Calculated properties

With r²SCAN+D3(BJ)-ATM, we obtain for a neutral Ga(Al) center (site 5 of 5) in GaAl5P2As4 (P3m1, no. 156) (48-atom cell) a calculated widest gap near the Fermi level of 1.669 eV and a calculated gap between filled and empty levels of 1.669 eV.